Simulation summary

Task: estimate the r2SCAN result for the tetragonal beta-bismuth trioxide (110) surface.
Answer: surface energy γ 0.40 J m-2

Task: estimate the r2SCAN result for Ba$_{8}$CeSnIr$_{4}$O$_{24}$ (R$\bar{3}$m).
Answer: cell volume per atom 14.4 A^3/atom

Q: What does r2SCAN give for CrFe$_{3}$Al$_{8}$ (P4$_{2}$/mnm) (remark: the magnetic order is undecided)?
A: The net magnetization is 0.08 μB per atom.

Task: estimate the r2SCAN result for Mg$_{3}$CoNiAl (F$\bar{4}$3m).
Answer: largest atomic magnetic moment 1.52 μB, magnetization 0.00 T, magnitude of the spin polarization at the Fermi level 0.00 % and energy of the lowest non-ferromagnetic order relative to the ferromagnetic state -11 meV per magnetic atom

Q: What does r²SCAN+rVV10 give for CdBr$_{2}$Cl$_{3}$ (P$\bar{1}$)?
A: The G is 8 GPa and the elastic modulus (E) is 20 GPa.

Task: estimate the r2SCAN result for NaAlTe$_{2}$ (C2/c).
Answer: mass density 4.04 g/cm³ and cohesive energy E$_{c}$ 3.14 eV per atom

Q: What does r²SCAN+rVV10 give for Li$_{7}$SbS$_{2}$ (Imm2)?
A: The net magnetization is 0.00 μB per atom.

Task: estimate the r²SCAN+rVV10 result for BaIn$_{2}$Ge$_{2}$As$_{2}$ (R$\bar{3}$m).
Answer: mass density 5.66 g/cm³, decomposition energy ΔE$_{d}$ (compound minus competing phases) 38 meV/atom, cohesive energy E$_{c}$ 3.65 eV per atom and Fermi-level density of states 0.02 per eV per atom

Task: estimate the r2SCAN result for SrMnGe (P4/nmm).
Answer: mass density 4.75 g/cm³, decomposition energy ΔE$_{d}$ (compound minus competing phases) 83 meV/atom, cohesive energy E$_{c}$ 3.46 eV per atom and Fermi-level density of states 0.15 per eV per atom

Task: estimate the HSE06 result for FeIn2AlO6 (P-6m2).
Answer: net magnetization 0.00 μB per atom

Task: estimate the r2SCAN result for AlMo$_{3}$O$_{6}$ (Pna2$_{1}$).
Answer: mass density 6.41 g/cm³, decomposition energy ΔE$_{d}$ (compound minus competing phases) 119 meV/atom, cohesive energy E$_{c}$ 5.89 eV per atom and Fermi-level density of states 0.10 per eV per atom

Task: estimate the r2SCAN result for the (211) surface of W2MnB2 (P4/mbm).
Answer: surface energy γ 3.24 J m-2

Q: What does r²SCAN+rVV10 give for Ag$_{2}$ZnSb (Pnma)?
A: The cell volume per atom is 19.2 A^3/atom.

Q: What does r2SCAN give for the Co$_{2}$Rh (116) surface (I4/mmm)?
A: The surface energy γ is 2.60 J m-2.

Q: What does r2SCAN give for GeTcO$_{4}$ (I4$_{1}$md)?
A: The largest atomic magnetic moment is 1.61 μB, the magnetization is 0.00 T and the energy of the lowest non-ferromagnetic order relative to the ferromagnetic state is -135 meV per magnetic atom.

Task: estimate the r2SCAN result for the Ca$_{3}$TbAlTi$_{3}$O$_{12}$ (112) surface (Ibca).
Answer: surface energy γ 1.36 J m-2

Task: estimate the r2SCAN result for Pt$_{4}$Si (Cmmm).
Answer: formation energy from the elements -0.47 eV per atom

Q: What does r2SCAN give for Sc$_{4}$B (Cmcm)?
A: The largest atomic magnetic moment is 0.61 μB, the magnetization is 0.00 T, the magnitude of the spin polarization at the Fermi level is 0.00 % and the energy of the lowest non-ferromagnetic order relative to the ferromagnetic state is -24 meV per magnetic atom.

Q: What does r2SCAN give for the Cr$_{2}$Mn$_{3}$H$_{5}$ (110) surface (I4/mmm)?
A: The surface energy γ is 1.34 J m-2.

Task: estimate the r2SCAN result for TiRuO$_{4}$ (I4$_{1}$md).
Answer: largest atomic magnetic moment 0.96 μB, magnetization 0.00 T, magnitude of the spin polarization at the Fermi level 0.00 % and energy of the lowest non-ferromagnetic order relative to the ferromagnetic state -127.5 meV per magnetic atom

Q: What does HSE06 give for Mn2TeCl2 (Ibam)?
A: The calculated lowest direct bandgap is 3.54 eV.

Q: What does LDA give for NiZn3 (Pm-3m) (compare: mixture)?
A: The V$_{0}$ (LDA) is 11.94 A^3/atom and the energy of formation ΔE$_{f}$ (DFT-LDA) is -0.189 eV per atom.

Q: What does r2SCAN give for TiTaCo$_{6}$ (Fm$\bar{3}$m)?
A: The bulk modulus B$_{0}$ is 235 GPa.

Task: estimate the r2SCAN result for Fe$_{32}$AsSe$_{8}$S$_{23}$ (Cmm2).
Answer: net magnetization 0.00 μB per atom

Task: estimate the r²SCAN with spin-orbit coupling in second variation result for Mn4Ir2Zn2C (P4/mmm).
Answer: orbital contribution μ$_{L}$ to the moment of the most magnetic atom in r²SCAN 0.026 μB

Q: What does r²SCAN+rVV10 give for Bi$_{2}$AlO$_{5}$ (Cc)?
A: The calculated electronic band gap is 1.18 eV.

Task: estimate the r2SCAN result for calcium pyroantimonate (Fd$\bar{3}$m).
Answer: net magnetization 0.00 μB per atom

Task: estimate the r²SCAN+U result for Gd$_{2}$Ni$_{2}$O$_{5}$ (Pbam) (remark: the magnetic order is undecided).
Answer: net magnetization 0.00 μB per atom

Q: What does r²SCAN+U give for AcVO3 (Imma)?
A: The net magnetization is 0.00 μB per atom.

Task: estimate the derived from r²SCAN and from AFQMC on cohesion (with the RPA's size correction) result for AlB$_{4}$O$_{6}$N (F$\bar{4}$3m).
Answer: atomization energy per unit volume calculated with AFQMC 0.895 eV/Å³

Q: What does r²SCAN+rVV10 give for Sn3O5Te (P-1)?
A: The mass density is 6.48 g/cm³, the decomposition energy ΔE$_{d}$ (compound minus competing phases) is 34 meV/atom, the cohesive energy E$_{c}$ is 4.64 eV per atom and the Fermi-level density of states is 0.04 per eV per atom.

Task: estimate the r2SCAN result for the (0001) surface of BaCI (P-3m1).
Answer: surface energy γ 0.02 J m-2